Within DFT (r2SCAN), the AlCo4Mn3(114) surface (I4/mmm) (AlCo4Mn3-terminated, with AlCo4Mn3 beneath) is found to have a sphere-integrated magnetisation of the outermost cobalt atoms of 1.62 μ_B and a sphere-integrated magnetisation of the outermost manganese atoms of 3.49 μ_B.
Within DFT (r2SCAN), the Al5GaCo6(021) surface (Cmmm) (terminated by half a plane of Ga, with Co beneath) is found to have a sphere-integrated magnetisation of the outermost cobalt atoms of 1.68 μ_B.
the Cu2Sr3O5(110) surface (Immm) (terminated by half a plane of O, with Sr3Cu2O3 beneath) was studied in DFT (r2SCAN), where its sphere-integrated magnetisation of the outermost copper atoms equals 0.38 μ_B.
The (001) surface of Cs2CrCl4 (I4/mmm) (ending in CsCl over CrCl2) was studied in r2SCAN+rVV10, where its sphere-integrated magnetisation of the outermost chromium atoms equals 3.48 μ_B.
the MnLaSiN(001) surface (P4/nmm) (N-terminated, with La beneath) was studied in DFT (r2SCAN), where its sphere-integrated magnetisation of the outermost manganese atoms equals 2.77 μ_B.
the VMg4O5(001) surface (I4/m) (VMg4O5-terminated, with VMg4O5 beneath) was studied in r2SCAN+U, where its sphere-integrated magnetisation of the outermost vanadium atoms equals 2.23 μ_B.
the C14H20CoCuN4O12(10-2) surface (P-1) (terminated by half a plane of H2O2, with H beneath) was studied in r2SCAN+rVV10, where its sphere-integrated magnetisation of the outermost copper atoms equals 0.62 μ_B and its sphere-integrated magnetisation of the outermost cobalt atoms equals 2.60 μ_B.
Within r2SCAN+U, the (011) surface of V2SiO5 (Fddd) (ending in half a plane of V over O) is found to have a sphere-integrated magnetisation of the outermost vanadium atoms of 1.32 μ_B.
the CoNa4O4(10-1) surface (P-1) (Na-terminated, with NaO beneath) was studied in r2SCAN+U, where its sphere-integrated magnetisation of the outermost oxygen atoms equals 0.43 μ_B and its sphere-integrated magnetisation of the outermost cobalt atoms equals 2.98 μ_B.
Within DFT (r2SCAN), the IrCa3O6(10-1) surface (P2_1/c) (O-terminated, with O beneath) is found to have a sphere-integrated magnetisation of the outermost iridium atoms of 0.99 μ_B.
Within r2SCAN+U, the FeBi3O6(110) surface (Cmc2_1) (O-terminated, with Bi, O and Fe beneath) is found to have a sphere-integrated magnetisation of the outermost iron atoms of 3.73 μ_B.
the PuS(0001) surface (R-3m) (terminated by half a plane of Pu, with S beneath) was studied in DFT (r2SCAN), where its sphere-integrated magnetisation of the outermost plutonium atoms equals 5.01 μ_B.